Q: What does GGA-PBEsol give for Al3Au2PtTiZrHf [Pm]?
A: The formation energy is -0.77 eV per atom.

Q: What does HSE give for ZrCs2Cl4Br2 [C2/m]?
A: The shortest distance between two atoms is 2.465 Å.

Q: What does optB88-vdW give for a neutral As antisite on the Bi site (3-fold site) in Bi4As2S3 [P-3m1] (36 atoms per supercell, pure elements as reference)?
A: The formation energy is 0.57 eV.

Task: estimate the r²SCAN result for Zn6S2TeSe3 [P1].
Answer: hole mass (harmonic mean over directions) 0.358 m_e and energy of mixing from Zn3SSe2 and Zn3STe2 in the Cc structure 8.883 meV/atom